Computed values

Formula & Symmetry & Case & Functional & Remark & Result \\
\hline
S8Ta2VW & No. 187 & - & PBEsol+DMFT & - & largest long-lived d-shell local moment in the paramagnetic state 0.554 μ_B; highest instantaneous on-site magnetic moment of the d electrons 1.830 μ_B \\
NdP & Fm-3m & (001) surface, 5.8 Å film & HSEsol & - & ionization potential 3.91 eV \\
Cd5HgS4Se2 & No. 156 & point defect Se_i⁰, 36-atom host supercell, chemical potentials taken from the elemental phases & PBEsol+D3(BJ) & doubtful: it includes the strain energy of another functional's geometry & formation energy 0.98 eV \\
ordered Mg0.4Cd0.6S & No. 160 & point defect Ag_Mg (site 1 of 2), substitution level 1/8 & PBEsol+D3(BJ) & doubtful: the moment doesn't fit the electron count, so bands are partly filled on this k-mesh & total magnetic moment per cell 0.558 μ_B; maximum atom-resolved spin moment 0.111 μ_B \\
Hf3SSe7Ti & No. 156 & point defect Ti_Hf⁰ (site 2 of 3), 36-atom host supercell, chemical potentials taken from the elemental phases & r2SCAN+D3(BJ) & - & formation energy 0.82 eV \\
Au2SiTe4 & I-42m & - & r2SCAN meta-GGA & - & density of electronic states g(E) within roughly 0.2 eV on either side of the Fermi level 0.626 states/eV per atom \\
Hf2TaZr3GaBi2 & Amm2 & - & SCAN & - & mean atomic volume 21.4 Å³ per atom \\
AgGaS3Zn & No. 8 & point defect P_S (next to 1 Ag, 1 Ga and 2 Zn), substitution level 1/18 & HSE06 hybrid DFT & - & calculated energy separation between the highest filled and lowest empty states 0.000 eV \\
Ge4Ni5PdPt & No. 156 & point defect In_Ge (8-fold site), substitution level 1/12 & r2SCAN meta-GGA & - & density of electronic states g(E) within roughly 0.4 eV on either side of the Fermi level 0.521 states/eV per atom \\
Cd2STe4Zn3 & No. 8 & - & r2SCAN meta-GGA & - & unit cell dimension a 7.522 Å; unit cell dimension b 4.343 Å; cell parameter along the c axis 18.08 Å \\
Fe4Ni3Pt & No. 139 & - & EAM (force field) & - & polycrystalline shear modulus in the Voigt-Reuss-Hill approximation 50.04 GPa; E_VRH 135.9 GPa; ω_max(Γ) of the simulation cell 293.9 cm⁻¹; formation energy referenced to the P4/mmm phases of FePt and FeNi 0.104 meV atom⁻¹; ν (Hill average) 0.358; polycrystalline longitudinal sound velocity 4.577 km/s \\
Au4Cu5Zn & - & (100) film, ≈13-Å-thick layer with the outermost Au substituted by Ag, indices in the ordered crystal's lattice basis & WC & - & calculated band-gap energy 0.00 eV \\
HfZrMoN3 & P-6m2 & Ta substituting for Zr (site 1 of 2), 1 in 8 & HSE06 hybrid DFT & doubtful: it includes the strain energy of another functional's geometry & energy of substitution 0.94 eV \\
RbLiTe & P4/nmm & neutral Te vacancy, 48-atom cell & HSE06 hybrid DFT & doubtful & calculated energy separation between the highest filled and lowest empty states 1.208 eV \\
C12Ca & No. 191 & sheet, thickness of 3 layers & DFT-LDA & - & work function Φ 3.86 eV \\
NbMo4 & Fmmm & - & GGA-PBEsol & without LO-TO splitting & maximum zone-center phonon frequency (no LO-TO splitting) 260 cm⁻¹ \\
Al2O5Ti & No. 36 & - & r2SCAN meta-GGA & - & unit cell dimension a 3.625 Å; unit cell dimension b 9.445 Å; cell parameter along the c axis 9.525 Å \\
ordered Si0.625Ge0.375O2 & No. 1 & - & SevenNet-l3i5+D3(BJ) (machine-learned potential) & - & mean atomic volume 12.2 Å³ per atom \\
Ag4MgNi3Pd & No. 44 & - & r2SCAN meta-GGA & - & mean Ni–neighbor distance (12 nearest neighbors) 2.707 Å \\
ordered Al0.5In0.5 & No. 51 & - & GGA-PBEsol & - & density of electronic states g(E) within roughly 0.4 eV on either side of the Fermi level 0.445 states/eV per atom; mixing energy relative to Al and In in the P63/mmc structure 149.3 meV atom⁻¹ \\
Y7LuC3N & R3m & - & PET-MAD-S 1.6 (machine-learned potential) & - & mean atomic volume 22.5 Å³ per atom \\
GaHfTiZn(100) slab & No. 119 & d_slab = 4.1 Å & GGA-PBEsol & - & work function Φ 3.85 eV \\
Ag4Au4Pt & No. 139 & - & EAM (force field) & - & lowest q = 0 optical phonon frequency ν_opt (minus sign if imaginary) 72.08 cm⁻¹ \\
Cd3S2Te2Zn & No. 25 & point defect As_Te (next to 2 Cd and 2 Zn), substitution level 1/8 & PET-OMAD-S+D3(BJ) (machine-learned potential) & - & energy of substitution 1.02 eV \\